Simulation summary

* a-In–Ga–Zn–O with cation ratio In:Ga:Zn = 1:3:2, O atom (bonded to 1 In and 3 Zn at 1.97 to 2.09 Å), melt-quench model no. 4, without defects: LAK on r²SCAN geometries (remark: such values missed their lab check; a learned potential made the glass) nuclear quadrupole coupling constant C_Q of ¹⁷O -2.21 MHz
* a-In–Ga–Zn–O with cation ratio In:Ga:Zn = 2:1:1, O atom (bonded to 3 In and 1 Ga; 3.44 Å from the defect) at an O vacancy (charge 0; the missing O was bonded to 2 In and 2 Zn; nearest metals Zn at 1.6 Å, In at 1.9 Å, In at 2.2 Å, Zn at 2.4 Å and In at 3.5 Å): HSE06 on r²SCAN geometries (remark: such values missed their lab check; a learned potential made the glass) nuclear quadrupole coupling constant C_Q of ¹⁷O -3.64 MHz